formula, symmetry, functional, calculated largest E_g near the Fermi energy [eV], calculated energy separation between the highest filled and lowest empty states [eV], experimental value
6H-ZnS, P6_3mc, EV93, 2.898, 2.898, band gap 3.84 eV (6H)